Formula, Case, Method, Remark, Result
monoclinic gallium oxide, "N_O, threefold-coordinated O site with two tetrahedral Ga neighbors, -1 charge state, free-carrier scattering neglected, defect concentration 1×10²⁰ cm⁻³", r²SCAN + T-matrix and Boltzmann transport, this method missed its lab check on dopants that give free carriers; the defect's scattering is probably a little low, average phonon-defect scattering rate at 1.5 THz due to force-constant changes only 0.21 ns⁻¹; average phonon-defect scattering rate at 2 THz due to force-constant changes only 1.0 ns⁻¹; average phonon-defect scattering rate at 3 THz due to force-constant changes only 3.7 ns⁻¹; average phonon-defect scattering rate at 4 THz due to force-constant changes only 18 ns⁻¹; average phonon-defect scattering rate at 6 THz due to force-constant changes only 30 ns⁻¹
ionizing electron–Ir(SiH3)(CO)2 collision producing Ir(SiH3)(CO) + CO⁺ + 2e in the gas phase, -, r²SCAN-D4//ωB97X-D3(BJ), not checked against measurements, thermochemical threshold at 0 K 16.11 eV
one adsorbed Cu atom at a step along the close-packed direction of Cu(100) with an alternating Cu–Si edge, -, r²SCAN+rVV10, the added element's arrangement is assumed, nearest-neighbor Cu distance at the step foot 2.38 Å; Bader atomic charge at the step foot 0.01 e; magnitude of the Hirshfeld spin moment at the step's foot 0.00 μ_B
interstitial O in amorphous In-Ga oxide (In:Ga = 2:1), "at a site where it rests at charge 0 as a peroxide ion, with O bonded to In at 2.10 Å, In at 2.12 Å, and O bonded to In at 2.27 Å, In at 2.33 Å", DD-PBE0, "a learned potential made the glass; not checked against measurements, and a related check on crystals missed; a single hole may be bound too weakly; one site in one model", (0/1−) acceptor level below the conduction band 0.62 eV; (1−/2−) double acceptor level below the conduction band 1.57 eV; (0/1−) acceptor level above the valence band 2.67 eV; (1−/2−) double acceptor level above the valence band 1.72 eV
HfO2/SiO2 on Si(110), Hf atom (bonded to 6 O at 1.94 to 2.20 Å; 2.8 Å from the defect's centre; 3.1 Å into the amorphous HfO2 from the SiO2/HfO2 interface nearest the channel's lower face) at interstitial H (charge +1; 1.0 Å into the amorphous HfO2 from the SiO2/HfO2 interface nearest the channel's lower face) in a stack, HSE06, one small model of the interface, Hf IAO charge (ground state) 1.63 e
gas-phase reaction IrCp(CO)(PMe3) → IrCp(PMe3) + CO, -, a collision-limit estimate on r²SCAN-D4//PBE0-D3(BJ), not checked against measurements, log₁₀ of the upper-bound high-pressure-limit rate coefficient in s⁻¹ at 200 °C -17.0; log₁₀ of the upper-bound high-pressure-limit rate coefficient in s⁻¹ at 300 °C -10.8; log₁₀ of the upper-bound high-pressure-limit rate coefficient in s⁻¹ at 400 °C -6.5
pair of neutral Ni and Sr atoms in vacuum, "lowest-energy state found, with respect to the isolated atoms", scalar-relativistic r²SCAN, not checked against measurements, interaction energy at a separation of 2 Å -1.237 eV
an NbOI2-type monolayer of NbOCl2, "at +1% biaxial strain, relaxed from a polar start", r²SCAN, not checked against measurements, valence-band maximum (VBM) vs. vacuum above the slab -6.231 eV; E_CBM − E_vac (top side) -5.055 eV